Computed values

amorphous InGaZnO4 of low density (5.24 g/cm³), In atom (bonded to 4 O; to 6 O without the defect; 2.53 Å from the defect) at an O vacancy (charge +2; the missing O was bonded to 2 In and 2 Zn; nearest metals Zn at 2.3 Å, In at 2.5 Å, Zn at 3.1 Å, Ga at 3.3 Å and In at 3.3 Å); HSE06 on r2SCAN geometries (remark: such values missed their lab check, which had only other elements; a learned potential made the glass; the sign means little, as η is near 1); quadrupole coupling C_Q of ¹¹⁵In -184 MHz